Simulation summary

Formula & Space group & Theory & Lowest optical phonon at the zone centre (negative if imaginary) [cm⁻¹] \\
\hline
SnGe2SeTe2 & P3m1, #156 & PET-OMAD-S (machine-learned potential) & 59.34 \\
Cd5S2Se2Te & Imm2, #44 & DFT (PBEsol) & 33.42 \\
WMoS2Te2 & Cm, #8 & PET-MAD-S 1.6+D3(BJ) (machine-learned potential) & 88.46 \\
ordered Cd0.2Zn0.8S & I-4m2, #119 & PET-OMAD-S (machine-learned potential) & 51.68 \\
CsTlClBr & P4mm & PET-OMAD-S (machine-learned potential) & 21.47 \\
GaAl2AsSb2 & Imm2, #44 & MACE-MPA-0 (machine-learned potential) & 68.72 \\
ordered NiGe0.5Si0.5 & P21/m, #11 & SevenNet-0 (machine-learned potential) & 90.40 \\
RhCo & P63/mmc & MACE-MPA-0 (machine-learned potential) & 98.41 \\
TiVSi4 & F222 & PET-OMat-S (machine-learned potential) & 190.8 \\
NbW2Si6 & C2/m, #12 & DFT (PBE) & 152.0 \\
Mg3Sn & P63/mmc, #194 & PET-OMat-S (machine-learned potential) & 74.99 \\
ordered In0.4Al0.6As & R3m, #160 & DFT (PBEsol) & 34.29 \\